Computed values

At the hybrid DFT (HSE06) level, the lanthanum-hydrogen pair (La_Zr–H_i) in monoclinic ZrO2 (lowest-energy configuration for each charge state) (remark: not checked against measurements) shows a relaxation volume of the defect with charge 0 of 16.7 Å^3, a slope of the defect formation energy versus biaxial strain in the (001) plane (tensile positive) for charge state 0 of -271 meV/% and a strain derivative of the defect formation energy under uniaxial tension along [100], charge state 0 of -114 meV/%.